Simulation summary

LDA gives the (10-11) surface of magnesium lanthanum arsenide (Mg$_2$LaAs$_2$) (P-3m1, #164) (film 10.0 angstroms in thickness) a vacuum work function of 4.5 eV.